First-principles data

BLYP gives a 2D slab of Bi2Te3 a calculated minimum direct band gap of 1.048 eV. revPBE predicts that YScGaN3 (#107) has an atomic volume of 12.7 Å³/atom. LDA (VWN) predicts that AgAsSe2 (#166) (remark: doubtful) has a mean density of states in a window of roughly ±0.2 eV centred on EF of 0.153 states/eV per atom. PBE0 gives Cs6OBr4 (#167) (-2.25% biaxial strain in (10-10), no Poisson relaxation) a calculated minimum direct band gap of 3.896 eV. rigid-ion Morse (force field) gives brookite TiO2 (#61) (ε_biax = -4.5% in the (001) plane) an E(ε) − E(0) of 57.27 meV per atom and an average in-plane stress (tensile positive) of -19.68 GPa. DFT (PBE) predicts that hexagonal close-packed Li (ε = +2% along [11-20], all other strain components zero) (remark: without LO-TO splitting) has an ω_max(Γ) of 296 cm-1. EAM (force field) gives FePdNi2 (#160) an atomic volume of 12.2 Å³/atom. DFT (r2SCAN) predicts that AuCo4In3 (#187) (pressure: 5 GPa) has a mean density of states in a window of roughly ±0.2 eV centred on EF of 0.870 states/eV per atom, a spin polarization ratio near the Fermi energy of -65.73 % and a maximum site-projected spin moment of 2.102 μB.